Compound; Symmetry; Theory; Near-Fermi-level density of states (DOS, window half-width ≈ 0.2 eV) [states/eV per atom]
tetragonal Sn2GePb; I-42d; PBEsol+D3(BJ); 0.119